Computed values

Ba2NaNi3O6 in No. 69, neutral barium vacancy (VBa) (8-fold site), 24-atom simulation cell, with respect to the elemental phases by r2SCAN (remark: doubtful) => defect formation enthalpy ΔH_f 7.18 eV
In3Pt2 in No. 164 by optB88-vdW => near-Fermi-level density of states (DOS, window half-width ≈ 0.4 eV) 0.267 states/eV per atom
BNi2 in No. 225, (110)-oriented surface, thickness t = 8.5 Å by r2SCAN+rVV10 => near-Fermi-level density of states (DOS, window half-width ≈ 0.2 eV) 0.428 states/eV per atom
BiSb3Te6, (010)-oriented film, about 8 Å thick, orientation given in the ordered crystal's axes, with sulfur in place of the outermost tellurium by HISS => calculated lowest direct bandgap 1.179 eV
Cr2Ga2S3Se3 in No. 8 by rev-vdW-DF2 => magnetic moment 0.60 μB/atom
Sc4IrZn3 in P4/mmm, neutral Ir vacancy, 32-atom cell, from the pure elements by vdW-DF-C09 (remark: doubtful: it includes the strain energy of another functional's geometry) => defect formation enthalpy ΔH_f 3.09 eV
PdAg4Sn in C2/m, (010) surface, 4.3 Å film by HSE12s (remark: doubtful) => near-Fermi-level density of states (DOS, window half-width ≈ 0.2 eV) 0.160 states/eV per atom
AlBa2Zn2 in No. 12 by HSE06 (remark: doubtful: it relaxed to a cell whose proportions differ from the given one's by over 8%) => near-Fermi-level density of states (DOS, window half-width ≈ 0.4 eV) 0.685 states/eV per atom